Calculated properties

r²SCAN+rVV10 predicts that ordered Sn0.25Ge0.75S (Pm) (temperature: 300 K) has an a-axis lattice thermal conductivity of 2.5 W/m·K, a b-axis lattice thermal conductivity of 7.0 W/m·K and a lattice thermal conductivity along the c axis of 1.4 W/m·K.